Computed values

ordered In2Se0.5S2.5 (P3m1, No. 156); derived from HSE06, and from the study of self-trapping (r²SCAN+rVV10, with the carrier's self-interaction removed), with any spin-orbit correction; calculated energy gap, corrected for any spin-orbit coupling, minus the depth of the self-trapped hole (STH) state measured from the VBM: 1.39 eV
CuTiF6 (P-1), (010) surface; r²SCAN+rVV10; ionisation energy: 8.09 eV
LaYO2(O2) (Cm); evGW0 from r²SCAN; minimum direct band gap (evGW0): 6.76 eV
FeMoO4 (P-1, No. 2); r²SCAN+rVV10 (remark: the magnetic order is undecided); largest local moment: 3.44 Bohr magnetons; volume magnetization μ0M: 0.59 T
B2O6Sr3 (R-3c, No. 167); r²SCAN+rVV10; G: 32 GPa; E-modulus: 87 GPa
CdCu2In2Se5 (C2221, No. 20); DFT-r2SCAN; ΔHf: -0.59 eV atom⁻¹
tangeite CaCuHO5V; DFT-r2SCAN (remark: the magnetic order is undecided); largest local moment: 0.69 Bohr magnetons; volume magnetization μ0M: 0.12 T; FM stabilisation energy against the most favourable competing order: 0.0 meV per magnetic atom
CuGaGeTe4 (I-4, No. 82); r²SCAN+rVV10; theoretical density: 5.87 g cm⁻³; ΔE vs. competing phases: -6 meV atom⁻¹; atomization energy per atom: 3.24 eV atom⁻¹
(012)-oriented MgPt2Sc3 surface (Pmc21, No. 26); DFT-r2SCAN; γ_surf: 1.27 J/m²
(100)-oriented sulvanite Cu3S4Ta surface; DFT-r2SCAN; γ_surf: 0.49 J/m²
(211)-oriented Ag2BaGeS4 surface (I-42m, No. 121); DFT-r2SCAN; γ_surf: 0.48 J/m²
Mg2Na3O6Sb (C2/m, No. 12); DFT-HSE06; calculated Eg: 5.18 eV
LaSe3Yb (Cmcm, No. 63); r²SCAN+rVV10; K0: 64 GPa
Sr2Mn2O5 (Pbam); DFT-HSE06; calculated minimum vertical gap between the valence and conduction bands: 3.15 eV
(211)-oriented Cs16F15I surface (Fm-3m, No. 225); DFT-r2SCAN (remark: perhaps lowered by a distortion); γ_surf: 0.11 J/m²
CoHPO3·H2O (Pca21, No. 29); DFT-HSE06; calculated minimum vertical gap between the valence and conduction bands: 4.62 eV
(001)-oriented CuSb3Zr2 surface (P-4m2, No. 115); DFT-PBEsol; WF: 4.56 eV
N2SnSr (Pna21, No. 33); DFT-HSE06; ΔHf: -0.32 eV atom⁻¹
(021)-oriented Ag5Ba2Sn3 surface (Ibam, No. 72); r²SCAN+rVV10; WF: 3.68 eV
ordered MgTe0.5Se0.5 (R3m, No. 160), Na replacing Mg; the study of a defect (r²SCAN+rVV10, against HSE06's band edges, with one trapped carrier's self-interaction removed); defect formation energy for a midgap Fermi level, minimized over the allowed atomic chemical potentials: 0.34 eV
monazite-type CaO4Se (P21/c, No. 14); DFT-HSE06; calculated minimum vertical gap between the valence and conduction bands: 5.85 eV
(10-10)-oriented NiAs-type ScTe surface (P63/mmc, No. 194); DFT-r2SCAN (remark: on (10−10), with the saddle 0.11 eV below the gas); activation barrier Ea for dissociative adsorption of H2O(g) calculated with the r2SCAN functional: 0.00 eV
Cu2HgO4 (I41/a, No. 88); r²SCAN+U; V/N: 11.1 Å³ per atom
La2SrTe4 (I-42d, No. 122); r²SCAN+rVV10; K0: 48 GPa
GaLaO5Sr2 (Fmmm, No. 69); DFT-r2SCAN; G: 60 GPa; E-modulus: 152 GPa
Hf4AuC2N (R-3m), neutral N vacancy, N-rich; DFT-r2SCAN; defect formation energy: 3.47 eV
Cd16Hg15O16RuSe16 (P1, No. 1); DFT-r2SCAN; G: 13 GPa; E-modulus: 36 GPa
Mn5Co3 (P4/mmm); DFT-r2SCAN; V/N: 12.2 Å³ per atom
(10-12)-oriented C3GaNb2Ti2 surface (P63/mmc, No. 194); DFT-r2SCAN; WF: 3.38 eV
CdHg2 (I4/mmm, No. 139); r²SCAN+rVV10; degree of elongation of the equilibrium particle shape: 1.23; equilibrium morphology flatness: 1; fraction of the Wulff shape covered by the predominant {hkl} family: 35 %; weighted surface energy γ̄ (Wulff shape): 0.59 J/m²; E_f of a 5 nm nanoparticle: 0.101 eV atom⁻¹; ECS sphericity: 0.94
CuGa2Zr (P4/mmm, No. 123); DFT-r2SCAN; net magnetic moment μ: 0.00 μB/atom
Al3Hf2Zr2 (P6/mmm, No. 191); DFT-r2SCAN; K0: 116 GPa